DFT results

According to PBEsol, the band of the twist of CH2 bonded to C and N (mixed with the twist of CH2 bonded to two C; the lower in wavenumber of 2 such; one mode per cell) at the reacting site after the step O-H* + SiMe3(NC4H8) → O-SiMe2(NC4H8)* + CH4 on α-cristobalite SiO₂(101) slab bearing 4.9 single silanols (≡Si-OH) per square nanometer of surface (1.6 nm² cell) (remark: not checked against measurements; the product may have lower forms) has an infrared intensity (per cell, field normal to the surface) of 1.1 km/mol.